hybrid DFT (HSE06) gives MgNiO2 (space group I4/mmm) a net magnetization of 0.00 μB per atom. DFT (r2SCAN) gives SrMgNi4 (space group F-43m) a largest atomic magnetic moment of 0.42 μB, a magnetization of 0.19 T, an absolute spin polarisation at the Fermi level of 61 % and an energy change from FM to the most stable non-FM ordering of 15.4 meV per magnetic atom. hybrid DFT (HSE06) predicts that Ca8Ta16O31 (space group Cm) has a theoretical E_g^SOC of 1.74 eV. DFT (PBEsol) gives Ti2Ir3Zn (space group C2/m) a mass per unit volume of 14.39 g/cm3, an energy above the lowest-energy combination of other phases of 2 meV atom⁻¹ and an electronic density of states at the Fermi level N(E_F) of 0.31 per eV per atom.